DFT results

formula & case & functional & remark & ¹⁷O QCC (C_Q) [MHz] & quadrupolar asymmetry \\
\hline
amorphous form of InGaZnO4 & O atom (neighbours Ga at 1.89 Å (which has 4 O), Zn at 2.05 Å (3 O), In at 2.18 Å (6 O), Zn at 2.23 Å (4 O); 3.64 Å from the defect) at an O vacancy holding one H (charge +1; as H on metal; the missing O was bonded to 2 Ga and 1 Zn; nearest metals Ga at 1.8 Å, Zn at 2.0 Å, Ga at 2.8 Å, Zn at 3.2 Å and In at 3.3 Å) & HSE06 on r2SCAN geometries & such values missed their lab check; a learned potential made the glass & 2.44 & 0.85 \\